First-principles data

r2SCAN+rVV10 predicts that a loss peak (mostly the O-H stretch of hydrogen-bonded OH bonded to Si) in the infrared difference spectrum (after less before, reacting groups only, field normal to the surface, 20 cm-1 line width) of the step O-H* + HfCl4 → O-HfCl3* + HCl on α-quartz SiO2(0001) with 9.7 geminal silanols per nm² (1.4 nm² cell) (remark: not checked against measurements; the product may have lower forms) has an equivalent single-line IR intensity of the bleach (peak-height basis, per cell) of 23 km/mol.